DFT results

## zinc blende Ge0.5Si0.5 (F-43m, No. 216), iron on the germanium site (FeGe)
DD-RSH-CAM results
remark: a further charge may be stable; this method missed its lab check
highest stable charge: 0.00 e

## alpha-Al2O3 (R-3c), Ta on Al's site
DD-RSH-CAM results
remark: a further charge may be stable
highest stable charge: 2 e

## beta-silicon carbide, tungsten interstitial (W_i)
DD-RSH-CAM results
remark: a lower state may be missing; this method missed its lab check
highest stable charge: 4 e
lowest stable charge: 0.00 e

## Zn2SnO4 (P4122), Sb on Sn's site
r²SCAN with HSE06 band edges results
remark: a further charge may be stable; this method missed its lab check
highest stable charge: 1 e
lowest stable charge: 0.00 e

## alpha-gallium nitride, sulfur on the nitrogen site (SN)
DD-RSH-CAM results
remark: a further charge may be stable; this method missed its lab check
highest stable charge: 1 e
lowest stable charge: 0.00 e

## wurtzite zinc oxide, tantalum on the zinc site (TaZn)
r²SCAN with HSE06 band edges results
remark: a further charge may be stable
highest stable charge: 3 e
lowest stable charge: 2 e

## fluorite calcium fluoride, hydrogen on the fluorine site (HF)
r²SCAN with HSE06 band edges results
remark: a further charge may be stable
highest stable charge: 2 e

## zeta-niobium pentoxide, ruthenium on the niobium site (RuNb)
HSE06 results
remark: a further charge may be stable
highest stable charge: 3 e
lowest stable charge: -3 e

## P on S's site beside a vacancy of S across the layer in free-standing monolayer 2H-MoS2
HSE06 results
highest stable charge: 1 e
lowest stable charge: -1 e

## ordered Ge0.25Si0.75 (P-4m2, No. 115), rhenium on the germanium site (ReGe), an ordered alloy
r²SCAN with HSE06 band edges results
remark: this method missed its lab check
highest stable charge: 0.00 e
lowest stable charge: -1 e

## tetragonal perovskite barium titanate, silicon on the barium site (SiBa)
HSE06 results
remark: the perfect host is probably unstable at 0 K; a further charge may be stable
highest stable charge: 2 e
lowest stable charge: 0.00 e

## germanium-I, substitutional gold (AuGe)
r²SCAN with HSE06 band edges results
remark: a charge may not be stable; a further charge may be stable; this method missed its lab check
highest stable charge: 1 e